Computed values

* amorphous SiO<sub>2</sub> with 4.1 OH/nm², tetrakis(dimethylamido)zirconium adsorbed, lateral cell area: 1.45 nm²: ωB97M-V//r2SCAN+rVV10 (remark: not checked against measurements; one patch of a glass that a learned potential made; the slab has a lower form) molecular E<sub>ads</sub>, negative for exothermic adsorption -1.29 eV